Compound; Symmetry; Case; Functional; Remark; Surface energy γ [J/m^2]
Ga₅Mn₂Ti; I4/mmm; (1 0 1)-oriented surface; DFT (r2SCAN); -; 1.31
Al₄BaS₇; Pmn2₁; (1 0 0)-oriented surface; DFT (r2SCAN); -; 0.59
epsilon1-Cu₃Ge; -; (1 0 0)-oriented surface; DFT (r2SCAN); -; 1.08
ordered Mg₀.₅Zn₀.₅Te; P4̄m2; (0 0 1)-oriented surface; r²SCAN+rVV10; -; 0.48
Al₂ZnAu₇; I4/mmm; (2 1 1)-oriented surface; DFT (r2SCAN); -; 0.88
LaNi4Ga; P-6m2; (20-21) surface, no spin; DFT (r2SCAN); -; 1.60
InN; -; (202̄1)-oriented surface; DFT (r2SCAN); -; 1.73
GaNi₃Mn; Immm; (1 0 1)-oriented surface; DFT (r2SCAN); -; 2.24
ordered HgTe₀.₂₅S₀.₇₅; Pmn2₁; (1 2 0)-oriented surface; r²SCAN+rVV10; perhaps lowered by a distortion; 0.27
Ti₂Si; I4/mcm; (1 0 1)-oriented surface; DFT (r2SCAN); -; 2.26
SnCu₄Mn; F4̄3m; (1 1 1)-oriented surface; DFT (r2SCAN); -; 1.40
Nb₇LaO₁₂; P2₁/c; (1 0 1)-oriented surface; DFT (r2SCAN); -; 1.54